compound, symmetry, system, theory, remark, result, experiment
ordered Zr0.5Ti0.5SiSe, "P4mm, tetragonal", -, PBEsol+SOC, doubtful: it includes the strain energy of another functional's geometry, energy of formation -1.04 eV/atom, -
Al6As3GaP4, "R3m, rhombohedral", +1.6% biaxial strain in the (0001) plane, r2SCAN+D3(BJ), -, calculated smallest direct gap 1.961 eV, -
C8H9FN2O3, "P-1, triclinic", -, HSE03+SOC, doubtful, mean electron mass 3.80 m_e, -
AsIrO8Tl2, "Cmmm, orthorhombic", -, DFT-PBEsol, -, energy of formation -0.84 eV/atom, -
Fe2Mn2Pd3, "R3m, rhombohedral", -, DFT-HSE06, not the ground state, calculated band gap 0.00 eV, -
massicot (OPb), -, -0.8% uniaxial strain along [001], r2SCAN+D3(BJ), -, "energy relative to the unstrained cell 0.370 meV/atom; uniaxial stress, positive in tension -0.708 GPa", -
ordered Mg0.75Zn0.25Se0.5Te0.5, "Pmm2, orthorhombic", -, MS-B86bl, doubtful: it includes the strain energy of another functional's geometry, energy of formation -0.93 eV/atom, -
Mn2Ni3AlS8, R-3m, -, r2SCAN+rVV10, -, density of states within about 0.4 eV of the Fermi level 0.437 states/eV per atom; spin polarisation near the Fermi level -49.17 %; largest spin moment on one atom 3.969 μB, -
Br2CO4, "Pna2_1, orthorhombic", -, GW (G₀W₀@r2SCAN), -, calculated band gap 4.21 eV, -
AlCCoNi2, "P4/mmm, tetragonal", -, DFT-r2SCAN, -, energy of formation -0.18 eV/atom, -
PbSe7TeZn7, "P3m1, trigonal", -, PET-OMAD-S (machine-learned potential), without LO-TO splitting, top optical phonon 231 cm-1, -
GaKS4Sn, "I-4, tetragonal", -, PBEsol+D3(BJ), -, calculated band gap 2.50 eV, "GaKS4Sn (cubic, Pa-3): band gap 2.1 eV"